Simulation summary

| crystal | space group | system | method | remark | result |
|---|---|---|---|---|---|
| Au₃Na₂KC₆ | C2/m | - | EV93 | - | mean electron effective mass 0.36 m_e |
| ZnCd₃Se₃Te | Cm | +0.75% uniaxial strain along [100] | DFT-HSE06 | - | theoretical band gap 1.3 eV |
| Zn4SSe2Te | Pmm2 | +1.2% shear strain between [100] and [010] | DFT (LDA) | - | energy relative to the unstrained cell 0.203 meV/atom; shear stress 0.239 GPa |
| Bi₂Ca₂Sr | P3̄m1 | - | EV93 | - | hole mass (harmonic mean over directions) 0.327 m_e |
| In₂Mg₂I₃BrCl₂ | Fmmm | - | DFT-r2SCAN | - | theoretical band gap 2.6 eV |
| IrPt₂Si₃ | P4/mmm | - | BLYP | doubtful: it includes the strain energy of another functional's geometry | formation energy 0.1 eV/atom |
| Mg₂Pd₂Sc | P3̄m1 | - | PET-OMAD-S (machine-learned potential) | - | lowest optical phonon at the zone centre (negative if imaginary) 118.8 cm⁻¹ |
| Al₃CuAu₂ | P3̄m1 | - | vdW-DF | - | formation energy -0.2 eV/atom |
| HfSnZrSe5Te | Cm | - | HSE06+D3(BJ) | doubtful: it includes the strain energy of another functional's geometry | formation energy -1.0 eV/atom |
| Cs2SiGeH6 | Pm | - | SCAN+rVV10 | - | formation energy -0.2 eV/atom |
| Al₃Au₄ | I4/mmm | - | PET-OMat-S (machine-learned potential) | - | bulk modulus 110 GPa |
| NbV7Ru4 | Cm | - | MACE-MPA-0 (machine-learned potential) | - | bulk modulus 259 GPa |